Computed values

α-cristobalite SiO2(101) surface with a single-silanol density of 4.9 nm⁻², reaction O-SiMe3* + Si2Cl6 → O-Si(SiCl3)Cl2* + SiMe3Cl (inhibitor's displacement; following O-H* + SiMe3(NMe2) → O-SiMe3* + HNMe2; the grafted Si is bonded to one O of the surface; SiCl3 = trichlorosilyl), surface cell area 1.63 nm² by RPBE//r2SCAN+rVV10 (remark: not checked against measurements) -> activation energy from the adsorbed state 3.64 eV, ΔETS with reactants at infinite separation as reference 4.15 eV, Ea,rev (from adsorbed products) 3.89 eV, overall energy barrier including desorption (largest rise from any state to a later one) 4.15 eV